1. Y2BiNiO6 (space group P1): r2SCAN+U+rVV10 calculated density 6.60 g cm⁻³, energy above the convex hull of competing phases 65 meV per atom
2. cubic Sc4Si (space group Fm-3m, cubic): DFT-r2SCAN calculated density 3.09 g cm⁻³, energy above the convex hull of competing phases 101 meV per atom, cohesive energy Ec 4.49 eV per atom, electronic density of states at the Fermi level N(EF) 0.92 per eV per atom